formula	symmetry	method	result
monoclinic Ga$_{2}$Ba$_{2}$SiO$_{7}$	P2$_{1}$, monoclinic	r2SCAN shifted to the HSE06 gap	absorption threshold for vertical transitions at α = 1 μm⁻¹ 5.38 eV; calculated absorption onset relative to the band gap 0.29 eV; absorption threshold for vertical transitions at α = 10 μm⁻¹ 6.41 eV; 589 nm absorption coefficient due to k-conserving transitions 0.00 per μm; maximum theoretical PV efficiency for a 0.5-micrometer-thick absorber (direct absorption only) 0.0 %
orthorhombic Ba$_{3}$InGe (barium indium germanide)	Fmmm, orthorhombic	r²SCAN	magnitude of the Ge quadrupole coupling constant 56.8 MHz; highest Ge NQR frequency 9.46 MHz
KSrHgBi	F-43m	r2SCAN+rVV10	conduction-band effective mass 0.23 mₑ
MoFeGa	P-62m	r²SCAN	average volume per atom 13.7 A^3/atom
monoclinic BiUSe$_{4}$ (bismuth uranium selenide)	C2/m, monoclinic	r2SCAN+rVV10 shifted to the HSE06 gap	calculated absorption onset relative to the band gap 0.15 eV; absorption threshold for vertical transitions at α = 10 μm⁻¹ 2.43 eV; 589 nm absorption coefficient due to k-conserving transitions 5.6 per μm; maximum theoretical PV efficiency for a 0.5-micrometer-thick absorber (direct absorption only) 24.1 %
orthorhombic Ca₂ThH₈	Immm, no. 71	r²SCAN	shortest H–H bond length 2.21 angstrom; distance between the nearest calcium and hydrogen atoms 2.28 angstrom; distance between the nearest thorium and hydrogen atoms 2.30 angstrom
orthorhombic Li$_{4}$PoO$_{4}$	Cmcm, orthorhombic	r²SCAN	hole effective mass along the a axis 1.1 mₑ; m*$_{h}$,∥c 2.2 mₑ; m*$_{h}$,b 3.4 mₑ
orthorhombic ScPtCu intermetallic	Cmcm, orthorhombic	r²SCAN	⟨V$_{Bader}$⟩(Sc) 9.9 Å³; ⟨V$_{Bader}$⟩(Pt) 24.4 Å³; ⟨V$_{Bader}$⟩(Cu) 14.7 Å³